Simulation summary

Calculations on Ru2Rh3CoAl6 (Pmmm) (uniaxially strained by -2% along [001]) with GGA-PBE yield a cell volume per atom of 13.1 Å³/atom.

Calculations on RbTiOSe (Pmm2) with GGA-PBEsol yield a unit cell dimension a of 3.525 angstrom, a cell parameter along the b axis of 4.317 angstrom, a c of 6.487 angstrom, a D_calc of 3.841 g/cm3 and an average nearest-neighbor distance ⟨dNN⟩ of 2.273 angstrom.

As measured, SiO2 (amorphous) has an electron mass of 0.5 m_e (film, tunnelling effective mass, thermally grown thin oxide, Fowler-Nordheim tunnelling). With r²SCAN, we obtain for high tridymite (silica) (biaxially strained by +1.6% in the (10-10) plane) a me* of 0.60 mₑ.

With PET-OMAD-S (machine-learned potential), we obtain for IrNi2GeSi2 (Pmm2) (at 4 GPa) a cell volume per atom of 12.3 Å³/atom.

Calculations on MnFe3 (Pmm2) (biaxially strained by +0.8% in the (010) plane) with PET-OMat-S (machine-learned potential) yield a strain energy per atom of 2.047 meV atom⁻¹ and an average in-plane normal stress (+ tensile, − compressive) of 3.754 GPa.

Calculations on TaVCN (P4/mmm) with DFT-LDA yield a density of states within about 0.2 eV of the Fermi energy of 0.533 states/eV per atom and a mean Fermi velocity ⟨vF⟩ of 5.349 10⁵ m/s.

Calculations on monoclinic tungsten trioxide (P2_1/c) (biaxially strained by +2% in the (001) plane) with r²SCAN (remark: doubtful) yield a harmonic average of the effective mass of holes over crystal directions of 1.822 mₑ.

Calculations on InBN2 (P-6m2) with rev-vdW-DF2 (remark: doubtful) yield a c of 7.428 angstrom.